Calculated properties

| Compound | Space group | System | Functional | Remark | Result | experiment |
|---|---|---|---|---|---|---|
| Si(100)-(2×1)-H phase with all dimers doubly occupied as H–Si–Si–H | - | band of the symmetric C-H stretch of CH2 bonded to C and Si (mixed with the symmetric C-H stretch of CH2 bonded to two C; one mode per cell) at the reacting site after the step Si-H* + Si(nPr)Cl3 → Si-Si(nPr)Cl2* + HCl, slab model with a cell area of 1.2 nm² | r2SCAN+rVV10 | the product may have lower forms | harmonic normal-mode frequency 2995 cm-1; anharmonic frequency (Morse estimate) 2865 cm-1; harmonic band position after H → D exchange 2179 cm-1 | - |
| slab model of the orthorhombic Pca21 HfO2 (001) surface (free-standing, 2 cation layers) | - | polar axis: c, cell area: 26 Å², adsorbed H2O: 2 per face, H⁺ moved from positive to negative face: 1 | HSE06 on r2SCAN+rVV10 geometries | not checked against measurements; sensitive to the arrangement of H | vacuum level offset ΔE_vac (positive polar face minus negative polar face) -0.12 eV | - |
| gas-phase reaction SiF3CH3 → CH3 + SiF3 | - | - | PBE0-D3(BJ) | - | ΔH_rxn at 298 K 414.7 kJ/mol; entropy change of the reaction at 298 K and 1 bar 163 J/(mol K) | - |
| substitutional H on an O site in amorphous gallium zinc oxide (Ga/Zn = 1/2) | - | site neighbors: 1 × Ga and 2 × Zn, 4-site mean, Fermi level: CBM, references: ½O2, ½H2 | HSE06 hybrid DFT | a learned potential made the glass; not checked against measurements | defect formation energy, q = +1 3.70 eV | - |
| thermal (plasma-free) ALD of Ru on Ru(10-15), Ru(Me-amd)2(CO)2 + CH3OH chemistry | - | doses: 10 Pa for 2 s then 100 Pa for 10 s, with 5 s purges, Me-amd: N,N'-dimethylacetamidinate | a mean-field microkinetic model on r2SCAN+rVV10//rev-vdW-DF2 (worse than guessing on published processes) | this model missed its lab check; every site acts as a step edge in the model; the precursor already loosens a ligand as it lands; the model has no sink for the precursor's carbon, so any that stays limits growth; no growth of Ru, with solid C favoured; that may be false, as this functional puts deposition too far uphill; not yet steady | net growth per cycle (GPC) of Ru at 100 °C 0.0083 atoms/nm² | - |
| interstitial C near the interface of SiO2 with the ±c faces of 4H-SiC | - | a-SiO2/4H-SiC(000-1) C-face, interface 2, 4.5 Å into the a-SiO2, q = +2: 1 O + 1 Si neighbours, q = -2: 1 O + 2 Si neighbours | HSE06 hybrid DFT | one site in one model | total spin magnetization in charge state -1 1 μ_B; shortest interatomic distance from the C atom to a bonded neighbour, O, charge state -1 1.173 angstrom; IAO charge of the C atom, charge state -1 -0.06 e; Hirshfeld spin population of the most spin-polarized atom, C, charge state -1 0.49 μ_B | - |
| aqueous conversion of [Hf(SO4)(H2O)7]²⁺ (square antiprismatic, singlet, ligand bound by 1 sulfuryl O) to [Hf(SO4)(H2O)6]²⁺ (dodecahedral, singlet, ligand bound by 2 sulfuryl O) | - | balanced by liquid water; ligand, in any protonation state: sulfate | LC-ωPBE-D3(BJ)/SMD//B3LYP-D4 with no outer waters | not checked against measurements | Gibbs energy change under standard-state conditions at 25 °C -14.8 kJ/mol | - |
| W(100) without adsorbates | - | one impact of a neutral 8 eV He atom, incidence along the surface normal, impact parameters of 1.86 Å and 1.91 Å with respect to two first-layer W atoms, surface temperature 0 K, depth counted downward from the top host atom | r2SCAN molecular dynamics | one trajectory, not a mean | instantaneous depth of the bombarding particle 22.8 fs into the trajectory 0.57 angstrom; instantaneous depth of the bombarding particle 26.6 fs into the trajectory 0.69 angstrom; instantaneous depth of the bombarding particle 41.2 fs into the trajectory -0.09 angstrom; instantaneous depth of the bombarding particle 49.7 fs into the trajectory -1.38 angstrom; instantaneous depth of the bombarding particle 53.4 fs into the trajectory -2.02 angstrom; instantaneous depth of the bombarding particle 60.7 fs into the trajectory -3.29 angstrom | - |
| beta-gallium(III) oxide | - | (V(O)–V(O)) defect complex, 3-fold Ga-coordinated O site (mean distance 1.91 Å) and 3-fold Ga-coordinated O site (mean distance 1.87 Å), total magnetic moment 0 μB for q = +2 and 1 μB for q = +1 | HISS | one charge is never the lowest (negative U); this method missed its lab check | (2+/+) level relative to the valence band maximum 4.21 eV; (2+/+) level's depth below the conduction band minimum 1.18 eV | - |
| glassy phosphosilicate network of composition Si32P4O74 with 0.125 P atoms per Si | - | one NO molecule, diffusion bottleneck of a single cell, in an Si9P1O10 ring, centered 2.25 Å from the closest atom of the guest-free glass, closest contact d(N–O) = 2.37 Å | r2SCAN+rVV10 | not checked against measurements; the glass is a bond-switching model; the search can miss sites where the gas takes an electron or reacts | Ea for permeation (highest transition state on the easiest route through the glass vs. the free gas) 0.48 eV; overall diffusion barrier along the optimal minimum-energy path (MEP) through the glass, referenced to the lowest-energy site 0.80 eV; ZPVE contribution to the permeation energy barrier 0.05 eV | - |
| amorphous SiBCN (hydrogen content 8 at.%, cell composition Si28B24N54C8H10) | - | reaction Si-C + H2 → Si-H + H-C of one molecule with one Si-C bond, single site selected for low ETS, d(Si–C) = 1.82 Å, attacked Si bonded to 3 N + 1 C, leaving C to 1 B + 2 Si at θ = 106°, 133° from this bond | transition-state theory on r2SCAN+rVV10 | not checked against measurements; the glass is a bond-switching model; other bonds change too; the attacked bond doesn't fully break; no tunnelling or back reaction | log10 of the attempt frequency in s⁻¹ at 25 °C, including the zero-point energy factor 11.6; log10 of the attempt frequency in s⁻¹ at 400 °C, including the zero-point energy factor 11.0; log10 of the attempt frequency in s⁻¹ at 900 °C, including the zero-point energy factor 10.7 | - |
| amorphous Al2O3 with 7.2 OH per nm² | - | Si atom (bonded to O and 3 C) of intact adsorbed SiMe3(OEt), coverage 0.90 per nm² | r2SCAN+rVV10 | one small patch, and a learned potential made the glass; the surface is metastable, as it has a lower form | d(Si–O) 1.74 angstrom; d(Si–C) 1.86 angstrom; height h above the top non-H atom of the adsorbate-free slab 1.4 angstrom | - |
| α-cristobalite SiO2(101) with 4.9 single silanols per nm² | - | N atom (in C12H29HfN3; bonded to 2 C and Hf; N-C 1.38 to 1.46 Å, N-Hf 2.10 Å) of the adsorbed product of the step O-Hf(NEt2)3* + H → O-Hf(NEt2)2(NEtCHMe)* + H2 (earlier: Hf(NEt2)4 binds at O-H and loses NEt2 as HNEt2), coverage 0.61 per nm² | r2SCAN ΔSCF on r2SCAN+rVV10 geometries | not checked against measurements; the product may have lower forms | core-level N 1s binding-energy shift (relative to N bonded to 2 C and Hf in gaseous Hf(NEt2)4) 0.82 eV; initial-state part of the N 1s shift (relative to N bonded to 2 C and Hf in gaseous Hf(NEt2)4) 1.40 eV; final-state (screening) part of the N 1s shift (relative to N bonded to 2 C and Hf in gaseous Hf(NEt2)4) -0.58 eV | - |
| bixbyite indium(III) oxide | Ia-3 | point defect S(O), charge +3, spin 1/2, about C1 symmetry, nucleus: In with 5 O at 2.07 to 2.25 Å and 1 S at 2.63 Å, 2.63 Å from the atom with the most spin | PBEsol on HSE06 geometries | this charge is never the stable one | e²Qq/h of ¹¹⁵In 216 MHz; site spin magnetisation (Voronoi-cell integration) 0.001 electrons | - |
| rock-salt magnesium oxide | - | point defect Hf(Mg), ground-state structure at each charge state q | DD-r2SCAN | not checked against measurements | charge-state +2 relaxation volume, Fermi level pinned to the valence band edge 9.7 Å3; relaxation volume in charge state +2 with the Fermi level at the conduction band minimum 30.5 Å3; formation energy shift per percent of tensile biaxial (001) strain, q = +2, at EF = EV -154 meV/%; ∂E_form/∂ε for [110] uniaxial loading with free lateral relaxation, tensile strain positive, charge +2, Fermi energy at the VBM -72 meV/% | - |
| zinc-blende gallium arsenide | F-43m | point defect Ni(Ga) | r2SCAN with HSE06 band edges | spin-orbit coupling matters here, and is left out; less sure for a partly filled d or f shell; a charge may not be stable; this method missed its lab check | (-/2-) level relative to the valence band maximum 1.21 eV; (-/2-) level's depth below the conduction band minimum 0.15 eV | GaAs (F-43m): defect level above the valence band = 1.03 eV (for Ni, 202 K, second acceptor level, substitutional, ODLTS photoionization), defect level below the conduction band = 0.4 eV (for Ni, second acceptor, substitutional, listed for 0 K, DLTS) |
| CH3CNCH3* → CH3NCCH2* + H* on Al/Ni-terminated NiAl(110) | - | - | r2SCAN+rVV10//rev-vdW-DF2 | not checked against measurements | reaction energy relative to isolated adsorbed species, without coadsorbate interactions 0.16 eV | - |
| SnLuLi | P63mc | r2SCAN-relaxed structure | r2SCAN + Boltzmann transport with a constant mean free path | not checked against measurements | [ρ(B) − ρ(0)]/ρ(0) (orbital, B ⊥ J, mean of three axes, Bλ = 100 T nm) 12 %; [ρ(B) − ρ(0)]/ρ(0) (orbital, B ⊥ J, mean of three axes, Bλ = 1000 T nm) 270 %; orbital Δρ∥/ρ0 averaged over three axes at Bℓ = 100 T·nm 5.7 %; orbital Δρ∥/ρ0 averaged over three axes at Bℓ = 1000 T·nm 55 % | - |
| amorphous InGaZnO4 | - | O atom (bonded to 2 In, 1 Ga and 1 Zn at 1.90 to 2.25 Å), defect-free, quenched sample 2 | r2SCAN with semicore states | such values missed their lab check; a learned potential made the glass | C_Q(¹⁷O) -3.86 MHz | - |
| aluminum | Fm-3m | randomly distributed H interstitials, c = 12.0/100 per lattice site, no phonons, direction-averaged | r2SCAN + Kubo-Greenwood on PBEsol geometries | not checked against measurements | electrical resistivity in the T → 0 limit 9.0 uOhm cm; concentration-normalised residual resistivity of the defects 0.75 μΩ cm per % of sites | - |
| gas-phase reaction TaCl5 → TaCl4 + Cl | - | - | PBE0-D3(BJ) | - | enthalpy of bond dissociation at 298 K 352.0 kJ/mol; ΔrS(298 K, 1 bar) 149 J/(mol K) | - |
| F segregated at the fcc Cu Σ5 (310)[001] symmetric tilt GB | - | dopant on Cu site, 1.24 dopant atoms/nm² | PBEsol + Landauer transport | the same calculation in r2SCAN missed its lab check on pure metals' clean boundaries | increase in resistance-area product over the clean boundary 0.104 fΩ m²; AR 0.256 fΩ m²; mean electron reflectivity 22.7 %; areal Landauer conductance 0.8868 ×10¹⁵ S/m² | - |
| amorphous mixed oxide of indium, gallium and zinc in the atomic proportions 1:3:6 | - | In atom (bonded to 5 O; 3.73 Å from the defect) at an O vacancy holding one H (charge -1; as H on metal; the missing O was bonded to 2 Ga and 2 Zn; nearest metals Ga at 1.3 Å, Zn at 1.8 Å, Zn at 2.0 Å, Zn at 3.1 Å and Ga at 3.6 Å) | r2SCAN meta-GGA | not checked against measurements; a learned potential made the glass; metals trap two of the electrons, and in HSE06 such forms are almost never as stable as charge +1; includes a lasting rearrangement of the glass; without the cell's charged background, about 0.2 eV higher per unit of positive charge; with the core hole its sign may differ | In 1s binding energy shift in the initial-state approximation, relative to the In mean in the pristine film 0.15 eV; change in the atom's initial-state In 1s binding energy on introducing the defect 0.10 eV | - |
| second transition state in the aqueous cleavage of the Si-O bond of Si(OH)2F-OSiH3 (a cluster model of SiO2) by water (helped by F⁻) | - | 3 further explicit waters, etchant at 1 mol/L, associative path; at this point: H transfer | ωB97M-V/SMD//B3LYP-D4 | the vibrations don't confirm a saddle | Wiberg bond order (WBO) of the silicon–oxygen bond to the leaving group 0.64; charge of the central Si in Knizia's intrinsic atomic orbital scheme 1.91 e; partial charge on the leaving oxygen from intrinsic atomic orbital analysis -1.01 e | - |
| ZrO2 (Pca2₁) doped with Ge at 6.25% of the cation sublattice | - | (001) epitaxial film, 0% biaxial strain, alloy modeled by one Zr30Ge2O64 SQS | r2SCAN+rVV10 | - | Born effective charge Z* of Ge (average) 4.46 e; Born effective charge Z* of Zr (average) 5.36 e; Born effective charge Z* of O (average) -2.65 e | - |
| RuAl | Pm-3m | Li migration by the vacancy mechanism, on Ru's site, paired with a vacancy of Ru | r2SCAN meta-GGA | - | Bader atomic charge of lithium in the transition-state configuration 0.83 e; Li magnetic moment at the saddle point 0.0 μ_B; relaxation volume ΔV_rel at the transition state 3.9 Å3; nearest lithium-aluminum distance at the transition state 2.64 angstrom; nearest lithium-ruthenium distance at the transition state 2.88 angstrom | - |
| 1T-hafnium disulfide | P-3m1 | point defect Sn(S) | DD-RSH-CAM | - | (2+/0) level relative to the valence band maximum 1.56 eV; (2+/0) level's depth below the conduction band minimum 0.48 eV | - |
| amorphous mixed oxide of indium, gallium and zinc in the atomic proportions 4:1:1 | - | O atom (neighbours In at 2.05 Å (which has 5 O), In at 2.11 Å (6 O), In at 2.22 Å (6 O)), undefected host, quenched structure no. 2, broadening width 1 eV, energies corrected to reproduce the experimental peak in ZnO | r2SCAN with half a core hole | not checked against measurements; a learned potential made the glass | σ_peak (O K-edge absorption, 1st of 3 peaks) 0.94 Mb; oxygen K-edge photoabsorption cross section at peak 2 of 3 0.92 Mb; absolute height of the 3rd of 3 oxygen K-edge absorption peaks 0.39 Mb | - |
| 2H-MoSe2 | P63/mmc | C on Mo's site | DD-RSH-CAM | a charge may not be stable | no-phonon line energy for electron trapping by the defect in charge state 0 1.06 eV; Franck–Condon relaxation energy on electron trapping by the 0 charge state 0.18 eV; average vibrational quantum for electron capture by a centre of charge 0 15 meV; lower bound on the electron–phonon coupling strength (Huang–Rhys S) for electron capture at defect charge 0 11.4; classical NMP barrier (e⁻ capture, initial charge state 0) 1.09 eV; PL band maximum ħω_max for radiative capture of a CBM electron in charge state 0 0.88 eV | - |
| AcBbA BcCaB configuration of double-layer Ga2Se3 (α-In2Se3 structure type, inner cations tetrahedral, outer cations octahedral) | - | stacking listed bottom to top, anions in uppercase | DFT-LDA | not checked against measurements | calculated bandgap energy 0.78 eV | - |
| vapor-phase conversion of Ni(CO)3 into Ni(C2H5)I(CO)3 via CH3CH2I oxidative addition | - | - | ωB97X-D3(BJ) | - | entropy of activation at 298 K with respect to the free reactants (singlet channel, 1 bar standard state) -162.8 J/(mol K); vibrational zero-point component of Δ‡H on the singlet PES referenced to the separated reactants -0.1 kJ/mol | - |
| hexagonal SiC (4H, P6₃mc) with 3.0×10²¹ Bi atoms/cm³ occupying 6.25% of the C positions | - | ordered neutral h-site dopants, 4 Si neighbors, undoped-host lattice (r2SCAN), site sym. 3m, w/o SOC | r2SCAN meta-GGA | not checked against measurements; another form is close in energy, and other methods may prefer it; the valence band edge is ill-defined | calculated mean energy of the lowest majority-spin impurity band in the gap (above the valence band edge) 0.30 eV; calculated bottom of the lowest majority-spin impurity band in the gap (above the valence band edge) -0.07 eV; calculated top of the lowest majority-spin impurity band in the gap (above the valence band edge) 0.79 eV; occupation of the lowest majority-spin impurity-derived band between the VBM and CBM 100 %; share on Bi of the lowest majority-spin impurity band in the gap 30 %; share on Bi's neighbors of the lowest majority-spin impurity band in the gap 18 % | - |